Computed values

SrCaNi4Sn2 (P-6m2), Sb substituting for Sn, 1 in 8 by vdW-DF-cx => density of states within about 0.4 eV of the Fermi level 0.661 states/eV per atom
intermetallic Ga5Al7 (C2/m), neutral missing aluminum atom (next to 6 Al and 6 Ga), simulation box of 36 atoms by DFT (PBEsol) => density of states within about 0.4 eV of the Fermi level 0.380 states/eV per atom
tantalum ruthenium boride TaRu3B (Pm-3m), tantalum-site niobium, 1 in every 8 substituted by r²SCAN+D3(BJ) => density of states within about 0.4 eV of the Fermi level 0.281 states/eV per atom
intermetallic BaAu4Bi (F-43m), barium-site strontium, doped with 25% strontium by AM05 => density of states within about 0.4 eV of the Fermi level 0.318 states/eV per atom
Mg6Pt5Ag (P2/m) by BLYP => density of states within about 0.4 eV of the Fermi level 0.251 states/eV per atom
Nb4WC2N3 (P-6m2) by DFT (r2SCAN) => density of states within about 0.4 eV of the Fermi level 0.315 states/eV per atom
tantalum tungsten molybdenum carbide TaW2Mo3C3 (Cm), neutral missing molybdenum atom (site 2 of 3), simulation box of 27 atoms by DFT (PBEsol) => density of states within about 0.4 eV of the Fermi level 0.434 states/eV per atom
tantalum tungsten carbide Ta6WC7 (C2/m) by WC => density of states within about 0.4 eV of the Fermi level 0.344 states/eV per atom
Hf4S4SeTe3 (P3m1) by HSE06+D3(BJ) => density of states within about 0.4 eV of the Fermi level 0.178 states/eV per atom
La5Sn3I (P63/mcm) by hybrid DFT (HSE06) => density of states within about 0.4 eV of the Fermi level 0.688 states/eV per atom
manganese hafnium arsenide MnHfAs2 (P-3m1) by DFT (PBEsol) => density of states within about 0.4 eV of the Fermi level 0.505 states/eV per atom, spin polarisation near the Fermi level -10.81 %, largest spin moment on one atom 3.168 μB
cobalt gallium germanide Co2GaGe (Fm-3m), neutral missing gallium atom, simulation box of 32 atoms by BEEF-vdW => density of states within about 0.4 eV of the Fermi level 0.567 states/eV per atom, spin polarisation near the Fermi level 22.25 %, net spin moment of the cell 7.953 μB, largest spin moment on one atom 0.558 μB
SrGa6 (P4/mmm), neutral B interstitial, 28-atom cell by rMS-RPBEl => density of states within about 0.4 eV of the Fermi level 0.308 states/eV per atom
intermetallic IrRh2NiAl4 (Amm2) by optB86b-vdW => density of states within about 0.4 eV of the Fermi level 0.421 states/eV per atom
hafnium titanium aluminum carbide Hf4Ti2Al3C3 (C2/c) by TPSS => density of states within about 0.4 eV of the Fermi level 0.372 states/eV per atom
potassium silver vanadium chloride K2AgVCl6 (P-3m1), neutral missing chlorine atom, simulation box of 30 atoms by DFT (r2SCAN) (remark: doubtful: the cells may be in different spin or electronic states, so their differences needn't come from the stated change) => density of states within about 0.4 eV of the Fermi level 0.177 states/eV per atom, spin polarisation near the Fermi level 100 %, largest spin moment on one atom 2.189 μB